| Compound | Symmetry | Case | Functional | Remark | Result |
|---|---|---|---|---|---|
| Ba₂SnB₆S₁₂ | R3̄ | - | DFT-r2SCAN | - | magnetization M 0.0 μB per atom |
| BaB₂S | P4/nmm | - | r2SCAN+rVV10 | - | E_form -1.2 eV atom⁻¹ |
| Ca₂CuO₃ | Immm | (001) face | DFT-r2SCAN | on (001), nearest to Ca and O | r2SCAN energy of NH₃ fragments coadsorbed on neighboring sites -0.17 eV |
| Li₂CaOS | P6₃/mmc | - | r2SCAN+rVV10 | - | bulk modulus 64 GPa |
| GaSnF₇ | Imma | - | DFT-HSE06 | - | calculated direct band gap 6.71 eV |
| RbCuPtS₃ | P3̄1m | - | DFT-r2SCAN | - | mass density 5.52 g cm⁻³; signed distance to the hull of all other phases (positive above) 31 meV/atom; cohesive energy Ec 3.88 eV atom⁻¹ |
| KGdCu₈Mg₂Si₄Te₄Se₁₂ | Pm | - | DFT-r2SCAN | - | mass density 5.10 g cm⁻³; signed distance to the hull of all other phases (positive above) 103 meV/atom; cohesive energy Ec 3.62 eV atom⁻¹ |
| PtTi₉O₂₀ | I4̄ | (211) face, on: cation | DFT-r2SCAN | - | E_ads (H₂O, metal/metalloid ion site) -1.54 eV; E_ads (NH₃, metal/metalloid ion site) -2.34 eV; E_ads(H₂O) − E_ads(NH₃) on a metal or metalloid ion 0.81 eV |